First-principles data

When the band of the Ge-N stretch of N bonded to two C and Ge (mixed with the skeletal bend at N bonded to two C and Ge; the higher in wavenumber of 2 such; one mode per cell) at the reacting site after the step Ge-H* + Hf(NEtMe)4 → Ge-NEtMe* + HfH(NEtMe)3 on H-saturated Ge(100)-2×1 (two H per dimer, one on each Ge) (1.3 nm² cell) is calculated with r2SCAN+rVV10 (remark: not checked against measurements; the product may have lower forms), the IR intensity per cell with the field normal to the surface is 5.3 km/mol.
We ran GGA-PBEsol on the band of the bend of NH bonded to two Si (the highest in wavenumber of 3 such; one mode per cell) at the reacting site after the step N-HfCl3* + NH3 → N-HfCl2(NH2)* + HCl (earlier: HfCl4 binds at N-H and loses Cl as HCl) on β-Si3N4(0001) with 6.0 NH2/nm² and 6.0 NH/nm² (1.5 nm² cell) (remark: not checked against measurements; the product may have lower forms) and found that its IR intensity per cell with the field normal to the surface is 0.3 km/mol.
We ran r2SCAN+rVV10 on the band of the antisymmetric deformation of GeH3 bonded to Si (2 modes per cell) at the reacting site after the step GeH4(g) → GeH3* + H* (at the two atoms of one dimer (bare Si and bare Si)) on clean Si0.25Ge0.75(001)-2×1 (2.5 nm² cell) (remark: not checked against measurements; the product may have lower forms) and found that its IR intensity per cell with the field normal to the surface is 1.9 km/mol.
We ran r2SCAN+rVV10 on the band of the O-H stretch of hydrogen-bonded OH bonded to Si (one mode per cell) at the reacting site before the step Zn-O-H* + HfCl4 → Zn-O-HfCl3* + HCl (earlier: ZnMe2 binds at O-H and loses Me as CH4, then H2O replaces the grafted group's Me with OH, releasing CH4) on α-cristobalite SiO2(101) with 4.9 single silanols per nm² (1.6 nm² cell) (remark: not checked against measurements) and found that its IR intensity per cell with the field normal to the surface is 320 km/mol.
We ran GGA-PBEsol on the band of the Mo-O stretch of O bonded to Hf and Mo (one mode per cell) at the reacting site after the step O-H* + O-MoO2Cl* → (O)2MoO2* + HCl (earlier: MoO2Cl2 binds at O-H and loses Cl as HCl) on hydroxylated (001) surface of monoclinic HfO2 with 7.6 bridging OH groups per nm² (1.1 nm² cell) (remark: not checked against measurements; the product may have lower forms; rough, from few k-points) and found that its per-cell infrared absorption intensity summed over x and y in the surface plane is 330 km/mol.
We ran r2SCAN+rVV10 on the band of the bend of OH bonded to two Zn (one mode per cell) at the reacting site before the step O-H* + HfCl4 → O-HfCl3* + HCl on amorphous InGaZnO4 with 6.9 OH per nm² (1.2 nm² cell) (remark: not checked against measurements; one small patch, and a learned potential made the glass) and found that its IR intensity per cell with the field normal to the surface is 1.9 km/mol.
When the band of the C-C stretch of CH bonded to two C and Mo (mixed with the bend of CH bonded to two C and two Mo; the highest in wavenumber of 3 such; 2 modes per cell) at the reacting site after the step aniline → NHPh* + H* (aniline dissociates at a bond to H) on pristine Mo(110) (1.1 nm² cell) is calculated with GGA-PBEsol (remark: not checked against measurements; the product may have lower forms), the IR intensity per cell with the field normal to the surface is 1.2 km/mol.
When the band of the antisymmetric C-H stretch of CH3 bonded to Si (6 modes per cell) at the reacting site after the step SiMe3(NMe2) → SiMe3* + NMe2* on pristine Ag(111) (1.2 nm² cell) is calculated with rev-vdW-DF2 (remark: not checked against measurements; the product may have lower forms), the IR intensity per cell with the field normal to the surface is 17 km/mol.
When the band of the wag of SiH2 bonded to C and Ge (mixed with the rock of CH3 bonded to Si; Si-C stretch of CH3 bonded to Si; one mode per cell) at the reacting site after the step SiH3CH3(g) → SiH2CH3* + H* (at the two atoms of one dimer (bare Si and bare Ge)) on clean (2 × 1) Si(001) surface (2.4 nm² cell) is calculated with rev-vdW-DF2 (remark: not checked against measurements; the product may have lower forms), the IR intensity per cell with the field normal to the surface is 8.0 km/mol.
When the band of the symmetric Ta-N stretch of NH bonded to three Ta (mixed with the skeletal bend at NH bonded to three Ta; 11 modes per cell) on θ-TaN(0001), with a full layer of NH in the places of the next N (0.9 nm² cell) is calculated with GGA-PBEsol (remark: not checked against measurements; this method's intensities are noisy here, and weak ones by twofold or more; an idealized termination), the IR intensity per cell with the field normal to the surface is 0.0 km/mol.
We ran GGA-PBEsol on the band of the C-H stretch of CH3 bonded to N (the 2nd highest in wavenumber of 6 such; 2 modes per cell) at the reacting site after the step Hf(NMe2)4 → Hf(NMe2)3* + NMe2* on clean AlN(10-10) (0.9 nm² cell) (remark: not checked against measurements; the product may have lower forms) and found that its IR intensity per cell with the field normal to the surface is 0.5 km/mol.
We ran GGA-PBEsol on the band of the skeletal bend at N bonded to two C and Ga (mixed with the Ga-N stretch of N bonded to two C and Ga; skeletal bend at Ga bonded to four N; one mode per cell) at the reacting site after the step SiMe3(NMe2) → SiMe3* + NMe2* on clean GaN(10-10) (1.0 nm² cell) (remark: not checked against measurements; the product may have lower forms; rough, from few k-points) and found that its per-cell infrared absorption intensity summed over x and y in the surface plane is 14 km/mol.
We ran r2SCAN+rVV10 on the band of the antisymmetric deformation of CH3 bonded to Si (mixed with the umbrella of CH3 bonded to N; 6 modes per cell) at the reacting site after the step SiMe3(NMe2) → SiMe3* + NMe2* on clean β-Ga2O3(010) surface (1.4 nm² cell) (remark: not checked against measurements; the product may have lower forms) and found that its IR intensity per cell with the field normal to the surface is 7.8 km/mol.
When the band of the antisymmetric Sn-O stretch of O bonded to Hf and three Sn (the higher in wavenumber of 2 such; one mode per cell) at the reacting site after the step HfCl4 → HfCl3* + Cl* on bare rutile-type SnO2(110) (1.3 nm² cell) is calculated with rev-vdW-DF2 (remark: not checked against measurements; the product may have lower forms; less sure, as it couples to atoms that were held), the IR intensity per cell with the field normal to the surface is 22 km/mol.
We ran GGA-PBEsol on the band of the rock of CH3 bonded to N (the 3rd highest in wavenumber of 3 such; 2 modes per cell) at the reacting site before the step O-H* + O-SiMe2(NMe2)* → (O)2SiMe2* + HNMe2 (earlier: SiMe2(NMe2)2 binds at O-H and loses NMe2 as HNMe2) on OH-terminated α-Al2O3(0001) with 15.3 bridging OH nm⁻² (1.4 nm² cell) (remark: not checked against measurements; rough, from few k-points) and found that its per-cell infrared absorption intensity summed over x and y in the surface plane is 17 km/mol.
When the band of the rock of CH3 bonded to N (the 2nd highest in wavenumber of 4 such; 2 modes per cell) at the reacting site after the step SiMe3(NMe2) → SiMe3* + NMe2* on bare hexagonal La2O3(0001) (1.2 nm² cell) is calculated with r2SCAN+rVV10 (remark: not checked against measurements; the product may have lower forms), the IR intensity per cell with the field normal to the surface is 4.8 km/mol.
When the band of the Ga-O stretch of O bonded to Ga and Mo (mixed with the skeletal bend at Mo bonded to Cl and three O; one mode per cell) at the reacting site after the step O-H* + MoO2Cl2 → O-MoO2Cl* + HCl on GaAs(110), with one OH on each top Ga and one H on each top As (1.4 nm² cell) is calculated with r2SCAN+rVV10 (remark: not checked against measurements; the product may have lower forms), the IR intensity per cell with the field normal to the surface is 1.3 km/mol.
When the band of the symmetric Co-C stretch of CH bonded to two C and Co (one mode per cell) at the reacting site after the step CoCp(CO)2 → Co(C5H5)(CO)* + CO* on pristine Ir(111) (1.0 nm² cell) is calculated with rev-vdW-DF2 (remark: not checked against measurements; the product may have lower forms), the IR intensity per cell with the field normal to the surface is 0.7 km/mol.
When the band of the umbrella of CH3 bonded to three Ru (one mode per cell) at the reacting site after the step SiMe3* → SiMe2* + Me* (earlier: SiMe3(NMe2) dissociates at its bond to NMe2) on pristine Ru(0001) (1.0 nm² cell) is calculated with GGA-PBEsol (remark: not checked against measurements; the product may have lower forms), the IR intensity per cell with the field normal to the surface is 11 km/mol.